C10H10O5Pb [P-1]
functional: hybrid DFT (HSE06)
calculated smallest direct band-gap energy Eg,dir: 4.81 eV
calculated electronic band gap Eg with SOC included: 4.65 eV
calculated lowest direct bandgap including spin-orbit interaction: 4.79 eV

BaLaMg2In2 [P-3m1]
functional: DFT (r2SCAN)
color coordinate L*: 78
CIELAB red-green coordinate a*: 2
colour coordinate b*: -1
C*: 2

CaSbO2At [Cmcm, No. 63]
functional: DFT (r2SCAN)
me*: 0.61 m₀

rubidium titanium oxide Rb2TiO3 [Cmce, No. 64]
functional: DFT (r2SCAN)
elastic stiffness C44: 10.5 GPa
elastic stiffness C55: 17.7 GPa
elastic stiffness C66: 10.8 GPa

lead cerium bromide PbCe2Br8 [C2/m, No. 12]
functional: hybrid DFT (HSE06)
calculated smallest direct band-gap energy Eg,dir: 3.79 eV

Ni-Rh-Sn compound NiRhSn2 [Pnnm, No. 58]
functional: DFT (r2SCAN)
modulus of elasticity in shear: 48.5 GPa
Young modulus: 130 GPa
Poisson coefficient: 0.34
ρ: 9.11 g/cc
B: 135 GPa
Ranganathan–Ostoja-Starzewski anisotropy index: 1.8

Nb-Pd-Sn compound Nb2PdSn [P4/mmm, No. 123]
functional: DFT (r2SCAN)
calculated E_gap: 0.00 eV

La-Pd-Zn-In compound La2Pd4Zn3In [P-4m2, No. 115]
functional: DFT (r2SCAN)
worst-axis ρ0λ: 22.0 ×10⁻¹⁶ Ω m²

thallium neptunium titanium oxide TlNpTiO6 [P312, No. 149]
functional: DFT (r2SCAN)
average volume per atom: 16.8 Å^3/atom

KV3O7 [C2/m]
functional: r²SCAN+U
energy above the convex hull: 5 meV atom⁻¹
ρ: 3.54 g/cc

Ru2Ge3 [P-4c2]
functional: r²SCAN shifted to the HSE06 gap
calculated absorption onset energy minus bandgap: 0.72 eV
direct-transition absorption onset at α = 10 × 10⁴ cm⁻¹: 1.67 eV
589 nm absorption coefficient due to k-conserving transitions: 57 per μm
ideal solar conversion efficiency of a 0.5 micron thick PV cell without phonon-assisted absorption: 14.0 %

La-Au-Zn compound La6AuZn5 [Immm, No. 71]
functional: DFT (r2SCAN)
bare intraband plasma frequency ħω_p: 3.34 eV
minimum unscreened ħω_p over polarizations: 2.99 eV
lowest plasmon energy: 11.79 eV
localized surface plasmon resonance quality factor −ε1/ε2 at 633 nm: 0.19
absorptance averaged over the solar spectrum in the opaque limit: 37 %
daylight transmission at 10 nm thickness: 22 %